Calculated properties

Crystal & Symmetry & System & Functional & Remark & Result \\
\hline
indium zinc oxide (amorphous, 1 In per 2 Zn) & - & O atom (bonded to 4 Zn; 3.13 Å from the defect) at an O vacancy holding one H (charge +1; as H on metal; the missing O was bonded to 1 In and 3 Zn; nearest metals Zn at 1.7 Å, In at 1.9 Å, Zn at 2.2 Å, Zn at 2.7 Å and In at 3.3 Å) & DFT-r2SCAN & not checked against measurements; a learned potential made the glass; without the cell's charged background, about 0.2 eV higher per unit of positive charge; with the core hole its sign may differ & initial-state O 1s binding-energy shift (relative to its element's mean in the defect-free film) 0.65 eV; initial-state O 1s binding-energy shift (relative to the same atom without the defect) 0.17 eV \\
Si vacancy with added H near the interface of HfSiO$_4$ on Si(001) & - & 3.1 Å deep in Si, interface 1, top HfSiO$_4$/Si(001) interface & HISS & one site in one model; its depth differs with its charge; the same calculation in HSE06 missed its lab check & transition level above valence band of Si (+1/0) 0.37 eV \\
Ru$_2$Al$_3$ & I4/mmm & $\mathrm{S_{i}}$ diffusion, (001) in-plane, fastest direction overall, S$_2$ gas at 1 bar, extrapolated from infinite dilution assuming no compound forms & r2SCAN+rVV10 + harmonic transition-state theory on rescaled r2SCAN geometries and vibrations & not checked against measurements & log10 of the permeability in atoms/(m s) (100 °C) -36.0; log10 of the permeability in atoms/(m s) (400 °C) -12.5; log10 of the permeability in atoms/(m s) (800 °C) -1.5 \\
anatase TiO2 & I41/amd & Hf migration by the interstitial mechanism, path: the lowest for long-range travel, charge +4 & DFT-r2SCAN & not checked against measurements & migration barrier 2.03 eV; migration volume (positive if pressure raises the barrier) -2.6 Å³; slope of the migration barrier with tensile biaxial strain in the (001) plane 31 meV/%; slope of the migration barrier with tensile strain under uniaxial stress along [100] (minimum over orientations) -98 meV/%; slope of the migration barrier with tensile strain under uniaxial stress along [100] (maximum over orientations) 124 meV/% \\
EtCp ligand dissociation, Al(CH$_3$CH(CH$_2$)CH$_3$)2(EtCp)* → Al(CH$_3$CH(CH$_2$)CH$_3$)2* + (EtCp)*, on the Al-terminated RuAl(100) surface & - & - & r2SCAN+rVV10//rev-vdW-DF2 & the same calculation in rev-vdW-DF2 missed its lab check; an adsorbate's ring lies on the surface, and has nearly left its metal; no saddle, and the path may rise further & energy of the proposed path's top above the adsorbed reactant 0.09 eV \\
amorphous In-Ga-Zn oxide (In:Ga:Zn = 1:1:4) & - & O atom (bonded to 1 Ga and 3 Zn; 3.09 Å from the defect) at an O vacancy (charge 0; the missing O was bonded to 4 Zn; nearest metals Zn at 1.6 Å, Zn at 1.9 Å, Zn at 1.9 Å, Zn at 3.0 Å and In at 3.6 Å) & LAK on r2SCAN geometries & such values missed their lab check; a learned potential made the glass & quadrupole coupling C_Q of ¹⁷O 1.11 MHz \\
monoclinic hafnium dioxide & - & substitutional N impurity at the O site paired with interstitial Cu ($\mathrm{N_{O}}$–$\mathrm{Cu_{i}}$), charge +1, spin 1/2, on the O site with 3 Hf at a mean 2.08 Å, about C1 symmetry, nucleus: O with 1 Cu at 1.94 Å and 3 Hf at 2.13 to 2.19 Å, 1.94 Å from the atom with the most spin & DFT-HSE06 & - & isotropic ¹⁷O hyperfine coupling a -24.5 MHz; axial ¹⁷O hyperfine coupling b (A∥ = a + 2b) -11.5 MHz; quadrupole coupling eQVzz/h of ¹⁷O -2.89 MHz; field-gradient asymmetry η 0.50; net spin on the atom (in its Voronoi cell) 0.060 electrons; net s spin on the atom (in its PAW sphere) 0.003 electrons \\
adsorbate-free Ta(110) & - & surface Ta atom (bonded to H and 10 Ta, and to C of the adsorbate; 0.1 Å above the adsorbate-free surface's top heavy atom; one of 5 alike) beside reacted AlMe3 (split into C2H5Al (on Ta), H (on Ta) and CH3 (on Ta)), areal coverage of 0.81 per square nanometer & r2SCAN+rVV10 & other products may be lower & bond length Ta-H 2.29 Å; shortest bond length Ta-Ta 2.79 Å; longest bond length Ta-Ta 3.34 Å; bond length Ta-C (to the adsorbate) 2.45 Å \\
ferroelectric orthorhombic (Pca2_1) Hf$_{0.5}$Zr$_{0.5}$O$_2$(001) sandwiched between ZrN(110) electrodes under short-circuit conditions & - & 8 cation planes thick, ordered alloy, rock-salt ZrN strained to fit the film, abrupt single-domain model, polarization counted from cubic fluorite, at the interface that the polarization points away from & r2SCAN+rVV10 & not checked against measurements; the electrode is strained by up to 6.4%; an electrode reconstructed; the film reconstructed here & areal density of contacts from the film's Zr to the electrode's N 2.5 per nm²; shortest length of contacts from the film's Zr to the electrode's N 2.06 Å; mean length of contacts from the film's Zr to the electrode's N 2.17 Å; areal density of contacts from the film's O to the electrode's Zr 15.1 per nm²; shortest length of contacts from the film's O to the electrode's Zr 2.09 Å; mean length of contacts from the film's O to the electrode's Zr 2.18 Å \\
zinc-blende gallium(III) phosphide & - & substitutional Mg impurity at the Ga site paired with interstitial H ($\mathrm{Mg_{Ga}}$–$\mathrm{H_{i}}$), charge 0, Cs symmetry, local vibrational mode: the highest of 6, mainly a stretch of P-H & RPBE at r2SCAN's lattice & the cell may be too small; rough, as the stretch pulls hard on its neighbours & harmonic wavenumber (64-site cell, one k-point) 2288 cm-1 \\
the transition state of the gas-phase protolysis Ga(CH3)3 + (CH3)3CNH2 → Ga((CH3)3CNH)(CH3)2 + CH4 & - & singlet path & ωB97X-D3(BJ) & - & Ga-C distance (breaking bond) 2.26 Å; Ga-C Mayer bond order (breaking bond) 0.52; H-N distance (breaking bond) 1.34 Å; H-N Mayer bond order (breaking bond) 0.36; Ga-N distance (forming bond) 2.00 Å; Ga-N Mayer bond order (forming bond) 0.63 \\
CH$_3$CH* → CH$_2$CH* + H* on the Al-terminated NiAl(100) surface & - & - & optB88-vdW//rev-vdW-DF2 & not checked against measurements & reaction energy (each species adsorbed separately) -0.14 eV \\
adsorbate-free Al(111) & - & C atom (in CO; bonded to O, and to Al of the surface) of the adsorbed product of the step Ni(CO)4 → Ni(CO)3* + CO*, areal coverage of 0.91 per square nanometer & r2SCAN ΔSCF on r2SCAN+rVV10 geometries & not checked against measurements; the product may have lower forms & core-level C 1s binding-energy shift (relative to C bonded to O and Ni in gaseous Ni(CO)4, after adding the adsorbate-free surface's work function) -4.20 eV; initial-state part of the C 1s shift (relative to C bonded to O and Ni in gaseous Ni(CO)4, after adding the adsorbate-free surface's work function) -0.21 eV; final-state (screening) part of the C 1s shift (relative to C bonded to O and Ni in gaseous Ni(CO)4, after adding the adsorbate-free surface's work function) -3.99 eV \\
amorphous mixed oxide of indium, gallium and zinc in the atomic proportions 1:2:1 & - & Ga atom (bonded to 4 O at 1.82 to 1.88 Å) (the lower in coupling of 2 such), quenched sample no. 7, free of defects & HSE06 on r2SCAN geometries & such values missed their lab check; a learned potential made the glass & quadrupole coupling C_Q of ⁷¹Ga -21.8 MHz \\
Ruddlesden-Popper Sr5Ti4O13 with 4 Ca for Sr in 2 formula units & - & lowest arrangement found, stress-free, space group C2221 & HSE06 on r2SCAN+rVV10 geometries & not checked against measurements & calculated band gap 3.4 eV \\
w-aluminum nitride & - & substitutional Ca impurity at the Al site paired with a substitutional Ti impurity at the Al site ($\mathrm{Ca_{Al}}$–$\mathrm{Ti_{Al}}$), charge +1, spin 1/2, about C1 symmetry, nucleus: Al with 4 N at 1.85 to 1.90 Å, 1.9 Å from the atom with the most spin, the lower in isotropic coupling's size of 2 such & PBEsol on HSE06 geometries & the isotropic part lacks core polarization & isotropic ²⁷Al hyperfine coupling a -18.7 MHz; axial ²⁷Al hyperfine coupling b (A∥ = a + 2b) 0.46 MHz \\
silicon carbide & F$\bar{4}$3m & under negative hydrostatic pressure & DFT-r2SCAN & - & strain energy (at 0.8% mean linear strain) 4.1 meV/atom; strain energy (at 2% mean linear strain) 24.7 meV/atom; strain energy (at 4% mean linear strain) 93.7 meV/atom; strain energy (at 6% mean linear strain) 199.3 meV/atom; strain energy (at 8% mean linear strain) 335.2 meV/atom; strain energy (at 10% mean linear strain) 495.3 meV/atom \\
fluorinated α-Al$_2$O$_3$(0001), θ(F) = 10.2 nm⁻² & - & reaction Al* + F* + CH3SH(g) → Al(SCH3)* + HF(g) at a top Al atom (originally bonded to 3 F and 3 O), reconstructed surface, 1.37 nm² cell & ωB97M-V//r2SCAN+rVV10 & not checked against measurements; the surface has many rebuilt forms, and lower ones may exist & reaction energy of the ligand's uptake -0.01 eV \\
breaking of the Zr-O bond in a cluster model of ZrO$_2$, ZrF$_3$-OZr(OH)$_3$, by aqueous H$_2$O$_2$ along a pathway that preserves the latter's O-O bond & - & plus 3 explicit H2O, etchant conc. 1 M, route beginning with attachment of the incoming group to the metal & ωB97M-V/SMD//B3LYP-D4 & this method missed its lab check; the metal has fewer neighbors than in many solids, so may react far more easily than its film; the metal may hold too few waters; ωB97M-V's barriers on metals are below measured ones; forms with a further bridge, which can be much lower, were left out & Gibbs energy barrier at 25 °C (largest rise from the reactants or any minimum reached first) 56.0 kJ/mol; log10 of the Eyring rate per bond in s⁻¹ (25 °C, 1 mol/L of etchant) 3.0 \\
3.0×10²¹ cm⁻³ Be-doped SiC (polytype 4H, P63mc, Si-site dopant fraction 6.25%) & - & uncharged dopants in a regular array, each on a hexagonal site next to 4 carbon atoms, r2SCAN lattice as before doping, 3m symmetry at the dopant, SOC ignored & LAK on r2SCAN geometries & not checked against measurements; another form is close in energy, and other methods may prefer it; its carriers are neither clearly free nor bound & shift of the conduction band edge on doping (aligned at the host's cores) 0.261 eV; spectral weight kept by the conduction band edge 98 %; share of the conduction band edge on Be 0.6 %; spin splitting of the conduction band edge (minority minus majority) 0.009 eV \\
As_S in free-standing monolayer 1T-PtS$_2$ & - & - & DFT-HSE06 & a charge is only barely stable; such values missed their lab check & transition level above valence band (+1/0) 0.11 eV; transition level below conduction band (+1/0) 2.58 eV; transition level relative to the vacuum level (+1/0) -6.91 eV \\
indium gallium oxide (amorphous, 2 In per 1 Ga) & - & Ga atom (bonded to 4 O; to 6 O without the defect; 2.61 Å from the defect) at an O vacancy (charge +2; the missing O was bonded to 3 Ga; nearest metals Ga at 2.2 Å, Ga at 2.5 Å, Ga at 2.6 Å, Ga at 2.8 Å and Ga at 3.1 Å) & LAK on r2SCAN geometries & such values missed their lab check; a learned potential made the glass; the structure isn't a minimum in HSE06 & quadrupole coupling C_Q of ⁷¹Ga 25.9 MHz \\
Ga$_2$Se$_2$Te quintuple layer of α-In$_2$Se$_3$ type (Te-Ga-Se-Ga-Se from the top) & - & uniform polarization switching at frozen lattice from the bottom-fourfold, top-sixfold state, s is the path length over every atom, polar form with fourfold metal below & r2SCAN+rVV10 & not checked against measurements & height of the middle anion above the metals' mean at s = 4.71 Å -0.38 Å \\
monoclinic gallia & - & substitutional N impurity at the O site paired with a Ga vacancy ($\mathrm{N_{O}}$–$\mathrm{V_{Ga}}$), Ga site with 4 O neighbours at a mean 1.84 Å and O site with 3 Ga neighbours at a mean 1.87 Å, magnetic moment 1 μ_B at q = -1 and 0 μ_B at q = -2, metastable configuration at q = -1 & HISS & one charge is never the lowest (negative U) & mass-weighted displacement ΔQ between the charge states (-1/-2) 3.74 amu^½ Å; largest displacement of an atom between the charge states (-1/-2) 0.28 Å \\
2×1-reconstructed Ge(100) with each dimer atom terminated by one H & - & reaction Ge-H* + Ti(OiPr)4 → Ge-OiPr* + TiH(OiPr)3 (ligand's swap with surface hydrogen), 1.28 nm² slab cell & HSE06-D3(BJ)//r2SCAN+rVV10 & not checked against measurements & adsorption energy before reaction (negative if bound) -0.98 eV; reaction energy (from the separated reactants to the separated products) 1.26 eV; reaction energy (from the separated reactants to the separated products, at the best site found) 1.13 eV; reaction energy (from the separated reactants to the adsorbed products, before desorption) 0.21 eV; desorption energy of the gaseous product 1.05 eV \\
additional O atom in a-W$_4$N & - & most favorable site in a single supercell, 2.07, 2.11, 2.11 and 2.23 Å from nearby W atoms, zero-point energy not included & RPBE on rescaled r2SCAN geometries & not checked against measurements; a most stable site has a host atom moved to another place, and a lower one may have been missed; a learned potential made the glass & solution energy at the most stable site (per atom, from triplet O2 gas) -2.41 eV \\
slab model of the tetragonal Hf$_{0.5}$Zr$_{0.5}$O$_2$ (101) surface (P42/nmc, free-standing, 6 cation layers) & - & orientation indexed in a 3.6 × 3.6 × 5.2 Å cell, Hf/Zr plane-by-plane ordering, bare, Be_Hf (1) with V_O (1) per 45 Å² cell, dopants in the middle of the film & r2SCAN+rVV10 & not checked against measurements; the doped film is only metastable; the k-mesh can miss a band edge & ionisation energy (face with the higher vacuum level) 7.14 eV; ionisation energy (face with the lower vacuum level) 6.77 eV; electron affinity (face with the higher vacuum level) 2.94 eV; electron affinity (face with the lower vacuum level) 2.56 eV; calculated band gap (counting any surface states) 4.2 eV \\
the reaction Rh(PF3)* → Rh* + PF3* on Rh(100) & - & - & harmonic transition-state theory on RPBE//rev-vdW-DF2 & the saddle is mainly another motion than the bond's breaking & log10 of the backward rate constant in s⁻¹ (300 °C, per site at unit coverages) 9.2 \\
gallium zinc oxide (amorphous, 1 Ga per 5 Zn) & - & Zn atom (neighbours O at 1.86, 1.95, 1.96 and 2.10 Å; nearest metal Zn at 2.62 Å; 2.49 Å from the defect) at interstitial H (charge +1; as a hydroxyl; nearest metals Zn at 2.4 Å, Zn at 2.5 Å, Zn at 2.6 Å, Zn at 2.8 Å and Zn at 2.8 Å) & LAK ΔSCF on r2SCAN geometries & not checked against measurements; a learned potential made the glass; without the cell's charged background, about 0.2 eV higher per unit of positive charge & core-level Zn 2p binding-energy shift (relative to its element's mean in the defect-free film) -0.38 eV \\
SrTiO$_3$ in the cubic Pm-3m structure with 2.08% of the O atoms replaced by F (1.0×10²¹ cm⁻³) & - & periodic charge-neutral doping, pristine r2SCAN lattice constants, SOC not included & HSE06 on r2SCAN geometries & not checked against measurements; forms that distort the whole host were lower & shift on doping of the lowest level into which the valence band edge splits -0.238 eV; spectral weight of the lowest level into which the valence band edge splits 16 %; shift on doping of the second-lowest level into which the valence band edge splits -0.056 eV; spectral weight of the second-lowest level into which the valence band edge splits 49 %; shift on doping of the third-lowest level into which the valence band edge splits 0.006 eV; spectral weight of the third-lowest level into which the valence band edge splits 33 % \\
product complex of the gas-phase reaction MoH2Cp2 + Si(OH)3(Si(OH)3) → MoH(Si(OH)3)Cp2 + SiH(OH)3 & - & singlet; second reactant: a molecular model of an oxygen vacancy, which is an Si-Si bond; surface modeled: silica & ωB97M-V//ωB97X-D3(BJ) & not checked against measurements & enthalpy at 298 K relative to the separated reactants -119.2 kJ/mol \\
HfZrO4 & Pc & interstitial N, net spin 1 μB at charge +4 and 0 μB at charge +3, in a metastable form at charge +4 & HISS & one charge is never the lowest (negative U); the host also self-traps holes; from an extrapolated curve; such barriers missed their lab check, and real ones can be far lower & Marcus capture barrier (hole capture at charge +3) 0.09 eV \\